DFT results

Crystal & System & Method & Remark & Result \\
\hline
CF$_{3}$I adsorbed on the hydroxylated (0001) surface of α-Al$_{2}$O$_{3}$, with 15.3 bridging OH groups per nm² & molecular adsorption, coverage 0.73 nm⁻² & RPBE-D3//r2SCAN+rVV10 & not checked against measurements & E$_{ads}$ (negative for stable adsorption) -0.57 eV \\
product complex of the vapor-phase ligand redistribution Al(CH$_{3}$)$_{3}$ + Si$_{2}$H$_{6}$ → AlH(CH$_{3}$)$_{2}$ + CH$_{3}$SiH$_{2}$SiH$_{3}$ & singlet spin state & ωB97X-D3(BJ) & - & S$_{rel}$ (298 K, 1 bar, separated reactants as zero) -152.2 J/(mol K); Al–Si bond length (additional bond between the reactants) 2.98 Å; Mayer bond order of the additional Al–Si bond between the two reactants 0.15; Al–H bond length (additional bond between the reactants) 1.94 Å; Mayer bond order of the additional Al–H bond between the two reactants 0.20; Hirshfeld charge of the first reactant fragment 0.01 e \\